Q: What does vdW-DF give for NbZr3C2N2 (space group R-3m, no. 166) (remark: doubtful: it includes the strain energy of another functional's geometry)?
A: The formation enthalpy is -1.43 eV atom⁻¹.

Task: estimate the LAK result for GaAl4N5 (space group I-4) (remark: doubtful: it includes the strain energy of another functional's geometry).
Answer: formation enthalpy -1.41 eV atom⁻¹

Task: estimate the optB88-vdW result for TaNbNi2Pt2 (space group Pmm2) (remark: doubtful: it includes the strain energy of another functional's geometry).
Answer: formation enthalpy -0.50 eV atom⁻¹

Q: What does GGA-PBEsol give for Cu2RuY8 (space group C2/m, no. 12)?
A: The formation enthalpy is -0.16 eV atom⁻¹.

Q: What does HSE06 hybrid DFT give for NiPtSb4 (space group P2/m, no. 10) (remark: doubtful: it includes the strain energy of another functional's geometry)?
A: The formation enthalpy is -0.42 eV atom⁻¹.

Task: estimate the MACE-MPA-0 (machine-learned potential) result for Al3Ga2Sb5 (space group Cm, no. 8).
Answer: formation enthalpy -0.17 eV atom⁻¹

Task: estimate the r2SCAN meta-GGA result for ReLi2I6 (space group P-31m, no. 162) (remark: not the ground state; doubtful: it includes the strain energy of another functional's geometry).
Answer: formation enthalpy -0.81 eV atom⁻¹

Task: estimate the DFT-LDA result for CdHg2Te3 (space group Cmc21).
Answer: formation enthalpy -0.14 eV atom⁻¹

Q: What does SOGGA give for Zn2AgLa (space group Pnma, no. 62) (remark: doubtful: it includes the strain energy of another functional's geometry)?
A: The formation enthalpy is -0.28 eV atom⁻¹.

Q: What does DFT-LDA give for CoLaSrH6 (space group F-43m, no. 216) (remark: doubtful: it includes the strain energy of another functional's geometry)?
A: The formation enthalpy is -0.66 eV atom⁻¹.

Q: What does PET-OMat-S (machine-learned potential) give for ZrNbMo2Cr4C4 (space group I4mm)?
A: The formation enthalpy is -0.19 eV atom⁻¹.

Q: What does GAM give for Al5Ni3Ru2 (space group Cmmm, no. 65) (remark: doubtful: it includes the strain energy of another functional's geometry)?
A: The formation enthalpy is -0.67 eV atom⁻¹.

Task: estimate the HSE06 hybrid DFT result for Sn2Ti (space group Fddd, no. 70) (remark: doubtful: it includes the strain energy of another functional's geometry).
Answer: formation enthalpy -0.25 eV atom⁻¹

Q: What does PET-MAD-S 1.6 (machine-learned potential) give for In3Pt2Y2 (space group C2/m, no. 12)?
A: The formation enthalpy is -0.95 eV atom⁻¹.

Task: estimate the r2SCAN+D3(BJ) result for Y4N2STe2 (space group C2/m) (remark: doubtful: it includes the strain energy of another functional's geometry).
Answer: formation enthalpy -2.02 eV atom⁻¹

Task: estimate the r2SCAN+SOC result for Au2PdMg8 (space group Immm, no. 71) (remark: doubtful: it includes the strain energy of another functional's geometry).
Answer: formation enthalpy -0.43 eV atom⁻¹

Task: estimate the r2SCAN+SOC result for Ag6Au8Pt (space group R-3, no. 148) (remark: doubtful: it includes the strain energy of another functional's geometry).
Answer: formation enthalpy 0.00 eV atom⁻¹

Q: What does optB88-vdW give for a freestanding sheet of LaTe2S (space group Cmcm, no. 63) (1 layer)?
A: The formation enthalpy is -1.34 eV atom⁻¹.

Task: estimate the PET-MAD-S 1.6+D3(BJ) (machine-learned potential) result for InAl3GaBP6 (space group Cm, no. 8).
Answer: formation enthalpy -0.43 eV atom⁻¹

Q: What does r2SCAN meta-GGA give for ScIn3Al4N8 (space group P3m1)?
A: The formation enthalpy is -1.00 eV atom⁻¹.

Task: estimate the HSE06 hybrid DFT result for KAgF6 (space group R-3m).
Answer: formation enthalpy -1.25 eV atom⁻¹

Task: estimate the HSE06 hybrid DFT result for VMn2S4 (space group C2/m, no. 12) (remark: doubtful: it includes the strain energy of another functional's geometry).
Answer: formation enthalpy -1.06 eV atom⁻¹

Q: What does PET-MAD-S 1.6 (machine-learned potential) give for BZrN2Cl (space group I-4m2)?
A: The formation enthalpy is -1.38 eV atom⁻¹.

Task: estimate the MS-PBEl result for AgCs2As (space group Cmcm, no. 63).
Answer: formation enthalpy -0.37 eV atom⁻¹

Q: What does GGA-PBEsol give for Ti3Si (space group Pm-3n, no. 223)?
A: The formation enthalpy is -0.50 eV atom⁻¹.

Q: What does WC give for PbPd2 (space group Pnma, no. 62) (remark: doubtful: it includes the strain energy of another functional's geometry)?
A: The formation enthalpy is -0.20 eV atom⁻¹.

Q: What does WC give for K2SCl6 (space group Fm-3m)?
A: The formation enthalpy is -1.07 eV atom⁻¹.

Task: estimate the DFT-LDA result for Zr6Hf3N (space group Cmc2_1, no. 36) (remark: doubtful: it includes the strain energy of another functional's geometry).
Answer: formation enthalpy -0.43 eV atom⁻¹

Task: estimate the PET-MAD-S 1.6 (machine-learned potential) result for Cu2Pt3Mo (space group P4/mmm, no. 123).
Answer: formation enthalpy -0.27 eV atom⁻¹

Task: estimate the HSE06 hybrid DFT result for Sr4Pb4SiGe3 (space group Pm) (remark: doubtful: it includes the strain energy of another functional's geometry).
Answer: formation enthalpy -0.32 eV atom⁻¹

Q: What does rVV10 give for In3P2As (space group Pmn2_1, no. 31) (remark: doubtful: it includes the strain energy of another functional's geometry)?
A: The formation enthalpy is -0.19 eV atom⁻¹.

Task: estimate the RPA@r2SCAN result for BST 50/50 (space group R3m, no. 160).
Answer: formation enthalpy -3.38 eV atom⁻¹